## barium osmium nitride Ba2OsN2 [I4/mmm, #139]
HSE06 results
conduction-band effective mass: 0.22 m₀

## BaAg2GeS3Se [P21], -3% biaxial strain in the (100) plane, other dimensions held
HSE06 results
⟨dNN⟩: 2.403 Å
shortest Se–neighbor distance in the first coordination shell: 2.331 Å
first-shell Se bond distance (max.): 2.790 Å

## calcium manganese oxide Ca2MnO3 [Immm, #71], +2.4% [010] uniaxial strain
rigid-ion Morse (force field) results
average volume per atom: 13 Å^3/atom

## ordered CdSn0.5Ge0.5PSb [C2, #5]
PBEsol results
minimum optical phonon frequency ω_min at the Γ point (imaginary modes negative): 40.22 1/cm

## C15 NbCo2 [Fd-3m], -3% uniaxial strain along [001]
r2SCAN results
remark: doubtful: the average over energy may be far from the value at the Fermi level itself, and can even change the other way
density of states N(E) averaged over approximately EF ± 0.2 eV: 1.459 states/eV per atom

## rubidium silver rhodium chloride Rb2AgRhCl6 [Fm-3m, #225]
OFR2 results
hole eff. mass (directional harmonic avg.): 2.566 m₀

## osmium gallium oxide OsGaO4 [P21/c, #14], biaxially strained by -1% in the (100) plane
r2SCAN results
average volume per atom: 10 Å^3/atom

## CH7F5N6O2S [P-1], at 3 GPa
r2SCAN+D3(BJ) results
remark: without LO-TO splitting
highest Γ-point phonon frequency: 3705 1/cm

## C16H4Cl4N4 [P-1, #2], biaxially strained by +0.5% in the (010) plane
r2SCAN+D3(BJ)-ATM results
remark: doubtful
hole eff. mass (directional harmonic avg.): 1.273 m₀

## C5H12Cl2N2Pd [P212121, #19], at p = 3 GPa
r2SCAN+rVV10 results
remark: doubtful
hole eff. mass (directional harmonic avg.): 4.570 m₀

## TiAl3-type Pd3In [I4/mmm, #139], biaxially strained by -3% in the (001) plane
PBEsol results
average volume per atom: 15 Å^3/atom

## calcium nickel oxide CaNi2O4 [P2/c, #13]
r2SCAN results
maximum atom-resolved spin moment: 0.880 μ_B